First-principles data

SevenNet-0 (machine-learned potential) run on cubic ordered Ge0.125Si0.875 [P-43m], neutral antisite silicon on the germanium sublattice, Ge-rich case, periodic cell with 32 atoms finished: defect formation energy = 0.04 eV
GGA-PBEsol run on orthorhombic Mn-Fe-Pd-Ni compound MnFePdNi(110) [Pmm2], thickness t = 4.3 Å finished: average DOS within approximately ±0.2 eV of the Fermi level = 0.920 states/eV per atom, near-EF spin polarization = -55.57 %, maximum site-projected spin moment = 3.673 μB
revPBE+D3(BJ) run on tetragonal SnCuO2 (tin copper oxide) [P4mm] finished: average DOS within approximately ±0.2 eV of the Fermi level = 0.386 states/eV per atom, average Fermi velocity = 3.601 10⁵ m/s
GGA-PBE run on trigonal zinc silicon nitride (ZnSiN2) [P3m1] finished: minimum optical phonon frequency ω_min at the Γ point (imaginary modes negative) = 164.1 cm^-1